DFT results

## WSTe in P-6m2, No. 187, As atom occupying a S lattice site (As<sub>S</sub>), sublattice concentration 1/8
rev-vdW-DF2 results
length of lattice vector a: 3.348 Å
c: 13.20 Å
mean dopant–neighbour distance over the 3 closest atoms: 2.579 Å
volume change per atom: -0.217 %

## AgBiAsCl in R3m, No. 160, 2D sheet, 4-layer
PBE+D3(BJ) results
cleaving energy: 1.11 J m⁻²

## AgGaSbCl in R3m, neutral Ag interstitial, 28-atom cell, from the pure elements
GGA-PBE results
E<sub>f</sub>: 1.14 eV

## BiSbSeTe<sub>2</sub> in C2/m, No. 12, 2D sheet, 2-layer
PBE+D3(BJ) results
hole effective mass m<sub>h</sub>* harmonically averaged over directions: 0.257 m_0